Cd5S3Se2 (space group R3m), +1% biaxial strain in the (0001) plane by PET-OMAD-S+D3(BJ) (machine-learned potential) → cell volume per atom 25.5 A^3/atom